{"compound": "Li2ZrGeN2O2", "space_group": "Pmm2", "method": "WC", "remark": "doubtful: it includes the strain energy of another functional's geometry", "E_mix (ref. LiGeNO and LiZrNO, both Pmmn) [meV per atom]": 113.1}